{"formula": "monoclinic Cu2InTe4Tl", "sg": "C2, monoclinic", "xc": "DFT-PBEsol", "theoretical density [g/cm³]": 6.585, "mean NN distance [Å]": 2.626, "In–neighbour distance averaged over the 4 closest atoms [Å]": 2.823, "Tl–neighbour distance averaged over the 4 closest atoms [Å]": 2.894}
{"formula": "Sr4Ag4Te3SBr4", "sg": "I4mm", "xc": "DFT-HSE06", "theoretical density [g/cm³]": 5.639, "mean NN distance [Å]": 2.921, "a-axis lattice constant [Å]": 6.782, "c-axis lattice parameter [Å]": 19.42, "Te–neighbour distance averaged over the 4 closest atoms [Å]": 2.942, "S–neighbour distance averaged over the 4 closest atoms [Å]": 2.678}